DFT results

Task: estimate the DFT-r2SCAN result for Au6InZn (Fmmm).
Answer: formation energy -0.10 eV per atom

Task: estimate the r2SCAN+U+rVV10 result for MnO15P5 (P21/m).
Answer: fully spin-polarised energy range at the top of the valence band 0.00 eV and opposite-spin conduction band edge above the CBM 0.41 eV

Task: estimate the DFT-HSE06 result for Br2GeITl (Cm).
Answer: calculated minimum direct band gap 1.08 eV, calculated fundamental gap including spin–orbit effects 1.00 eV and calculated minimum direct band gap with spin-orbit coupling 1.02 eV

Task: estimate the DFT-r2SCAN result for Ir2PdSc3 (P4/mmm).
Answer: elastic stiffness constant C11 258 GPa, elastic stiffness constant C12 85.2 GPa, elastic stiffness constant C13 125 GPa, elastic stiffness constant C33 209 GPa, elastic stiffness constant C44 69.4 GPa and elastic stiffness constant C66 62.3 GPa